compound & system & method & remark & harmonic wavenumber [cm-1] \\
\hline
amorphous SiO$_{2}$ surface with 4.1 OH groups per nm² & band of the scissor of CH2 bonded to two C (one mode per cell) at the reacting site before the step O-H* + O-Ru(EtCp)* → (O)2Ru* + EtCpH (earlier: Ru(EtCp)(dmpd) binds at O-H and loses dmpd as Hdmpd; dmpd = 2,4-dimethylpentadienyl), 1.5 nm² surface cell & DFT-PBEsol & such values missed their lab check in r2SCAN+rVV10; one small patch, and a learned potential made the glass & 1398 \\